DFT results

Within PBE0, Ba3Ni2O12P2 in C2/m, monoclinic is found to have a calculated E_gap of 0.00 eV.

Within r2SCAN, YO(OH) in Pmn21 is found to have a mean atomic volume of 10.8 Å3/atom.

KLiN6 in I4/mcm, tetragonal was studied in PBEsol, where its mean atomic volume equals 15.2 Å3/atom.

Ag2MnF4 in I4/mmm was studied in r2SCAN+U, where its magnetization M equals 0.00 μB per atom.

Ca2CoFeO6 in P21/c was studied in r2SCAN+U, where its density equals 4.55 g/cm3 and its total density of states (TDOS) at EF equals 0.02 per eV per atom.

Cu4K3F12 in P4/mmm, tetragonal was studied in r2SCAN, where its largest atomic magnetic moment equals 0.95 Bohr magnetons, its Js equals 0.00 T and its magnitude of the spin polarisation P at the Fermi energy equals 0.0 %.

Within PBE, Co5Li2F12 in P-1, triclinic is found to have a density of 4.03 g/cm3, an energy above the convex hull of competing phases of 34 meV atom⁻¹ and an E_coh of 4.17 eV atom⁻¹.

Mn2Ir4ZnGa in R-3m was studied in r2SCAN, where its mean atomic volume equals 13.7 Å3/atom.